DFT results

r²SCAN+SOC predicts that Zr₃Pd₄Bi₄ (I4̄2m) (remark: The undoped crystal's own electrons and holes change the coefficient by 10 μV/K or more up to 10¹⁹ per cm³ at 600 K and up to 10²⁰ at 900 K, and the second set's often at heavier doping and lower temperature too. Those values, of which some even have their sign reversed, hang on the gap, and on giving electrons and holes the same relaxation time. HSE06 gives these bands a gap of 0.54 eV) has an undoped electrical conductivity over relaxation time along the a axis at 300 K of 0.00058 ×10¹⁸ per Ω m s, an undoped electrical conductivity over relaxation time along the a axis at 600 K of 0.10 ×10¹⁸ per Ω m s, an undoped electrical conductivity over relaxation time along the a axis at 900 K of 0.73 ×10¹⁸ per Ω m s, an undoped conductivity σ along lattice vector c divided by scattering time τ at 300 K of 0.00014 ×10¹⁸ per Ω m s, an undoped conductivity σ along lattice vector c divided by scattering time τ at 600 K of 0.040 ×10¹⁸ per Ω m s and an undoped conductivity σ along lattice vector c divided by scattering time τ at 900 K of 0.46 ×10¹⁸ per Ω m s.
r²SCAN+rVV10 predicts that Sc(HCO₂)₃ (R3̄c) has a cv at 298 K of 0.965 J/(g K).
r²SCAN+U predicts that MnSO3 (R-3) has a vibrational free energy at 50 K of 75 meV/atom, a vibrational free energy at 100 K of 73 meV/atom, a vibrational free energy at 200 K of 63 meV/atom, a vibrational free energy at 298 K of 46 meV/atom, a vibrational free energy at 600 K of -40 meV/atom and a vibrational free energy at 1000 K of -208 meV/atom.
r²SCAN+rVV10 predicts that Sc₂Te₃ (C2/m) (temperature: 300 K) has a κL along a of 4.3 W/m·K, a phonon thermal conductivity along b of 3.7 W/m·K and a lattice thermal conductivity along [001] of 3.4 W/m·K.